First-principles data

formula, space group, case, method, remark, result
lanthanum monogermanide(100) surface, "Cmcm, no. 63", 9.1 Å thick film, GGA-PBEsol, -, density of states within about 0.2 eV of the Fermi energy 0.893 states/eV per atom
Ba2PdAg3Sb4, "P-4m2, no. 115", "neutral Ag_i, supercell size: 30 atoms", r²SCAN+SOC, doubtful, density of states within about 0.4 eV of the Fermi energy 0.350 states/eV per atom
RhPt2Al3(110) surface, "P4/mmm, no. 123", 4.1 Å thick film, PET-OMAD-S (machine-learned potential), -, surface formation energy 1.66 J m⁻²
HfZr4CN4(010) surface, "Imm2, no. 44", 9.1 Å thick film, optPBE-vdW, -, workfunction 2.62 eV
Ba2NiGe(11-20) surface, "R3m, no. 160", 6.4 Å thick film, mTASK, -, density of states within about 0.2 eV of the Fermi energy 0.976 states/eV per atom
La4SbSe2S(110) surface, "Imma, no. 74", 6.1 Å thick film, r²SCAN, -, surface formation energy 0.54 J m⁻²
SrPdIn4, "P2_1/m, no. 11", -, HSE, -, density of states within about 0.4 eV of the Fermi energy 0.344 states/eV per atom
HfTa2MoC4(010) surface, "C2/m, no. 12", 6.3 Å thick film, HSE12+SOC, -, theoretical electronic band gap 0.00 eV